Calculations on a surface Si atom (bonded to 3 C, and to Cl of the adsorbate; 0.2 Å below the adsorbate-free surface's top heavy atom; one of 2 alike) beside reacted SiCl4 (split into Cl3Si (on C and Si) and Cl (on Si)) on bare 4H-SiC(11-20) (coverage 0.93 × 10¹⁴ cm⁻²) with r2SCAN+rVV10 (remark: other products may be lower) yield a shortest bond length Si-C of 1.75 Å, a longest bond length Si-C of 1.87 Å and a bond length Si-Cl (to the adsorbate) of 2.31 Å.